First-principles data

CdZn6Se7 [R3m] was studied in DFT-PBEsol, where its volume equals 23.1 Å^3/atom.
Within PET-MAD-S 1.6+D3(BJ) (machine-learned potential), TeBiI [P3m1] is found to have a volume of 37.9 Å^3/atom.
Within DFT-PBEsol, InGaAlAs3 [P3m1] ([0001] axis strained uniaxially by +1.5%) is found to have a volume of 24.7 Å^3/atom.
Rb6OTe2 [P-3m1] was studied in r²SCAN+D3(BJ)-ATM, where its volume equals 36.4 Å^3/atom.
CsCdP [P63/mmc] was studied in PET-OMAD-S (machine-learned potential), where its volume equals 31.8 Å^3/atom.
TiMoSi2 [C2/m] was studied in DFT-r2SCAN, where its volume equals 14.4 Å^3/atom.
Ni3Zn3Si [R-3m] was studied in DFT-HSE06, where its volume equals 12.8 Å^3/atom.
Within DFT-PBEsol, In5Ga2Sb3As4 [R3m] ([0001] axis strained uniaxially by -1.2%) is found to have a volume of 29.1 Å^3/atom.